DFT results

Calculations on LaAuZnGa₂ in I4̄m2, tetragonal (cell parameters taken from LaCuZnGa₂) with r2SCAN+D3(BJ)-ATM yield a density of states within about 0.2 eV of the Fermi level of 0.322 states/eV per atom.
With LDA, we obtain for ordered AlSb₀.₂₅P₀.₇₅ in Amm2, orthorhombic (remark: doubtful: it includes the strain energy of another functional's geometry) a formation energy of -0.42 eV/atom.
With r²SCAN, we obtain for B₂AsN in P4̄m2, tetragonal (under 2 GPa) a calculated smallest direct gap of 0.151 eV.
With PBEsol, we obtain for Sc₂InYN₄ in Cmmm, orthorhombic a shear modulus (Hill average) of 119.0 GPa, a Young's modulus (Hill average) of 295.7 GPa, a Poisson's ratio (Hill average) of 0.242, a longitudinal speed of sound in a polycrystal of 7.712 km/s and a transverse speed of sound in a polycrystal of 4.496 km/s.